Calculated properties

We ran r2SCAN+rVV10 on K2AgCaBr5 [Cmc21] and found that its atomic volume is 31 A^3/atom.
We ran r2SCAN+rVV10 on tetragonal RbCmTe4 [P4/nbm] and found that its atomic volume is 36 A^3/atom.
When tetragonal Sr2La4As3O2 [I4/mmm] is calculated with r2SCAN+rVV10, the atomic volume is 26 A^3/atom.
When rhombohedral BiAuS2 [R-3m] is calculated with r2SCAN+rVV10, the atomic volume is 28 A^3/atom.
We ran r2SCAN on monoclinic K2CrO3(SO4) [P21/c] and found that its atomic volume is 16 A^3/atom.
When tetragonal CsNaSb [I4/mmm] is calculated with r2SCAN+rVV10, the atomic volume is 41 A^3/atom.
When monoclinic ordered Cs0.25K0.75I [P2/c] is calculated with r2SCAN+rVV10, the atomic volume is 46 A^3/atom.
When CuIn5Se8 [C2] is calculated with r2SCAN+rVV10, the atomic volume is 27 A^3/atom.
When Hf3Zn2 [P4/mmm] is calculated with r2SCAN, the atomic volume is 19 A^3/atom.
When Cs2RbSnSb2 [Ibam] is calculated with r2SCAN+rVV10, the atomic volume is 45 A^3/atom.
We ran r2SCAN on monoclinic MgAu4Ge [C2/c] and found that its atomic volume is 18 A^3/atom.
When hexagonal CaIrSn [P-62m] is calculated with r2SCAN, the atomic volume is 21 A^3/atom.
We ran r2SCAN on tetragonal Y5Rh4Au [P4/mmm] and found that its atomic volume is 21 A^3/atom.
When orthorhombic Mn2Rh [Pnma] is calculated with r2SCAN, the atomic volume is 14 A^3/atom.
When Ag3PtI2Cl6 [C2/m] is calculated with r2SCAN+rVV10, the atomic volume is 25 A^3/atom.
When Y2MgGeC [P4/mmm] is calculated with r2SCAN, the atomic volume is 20 A^3/atom.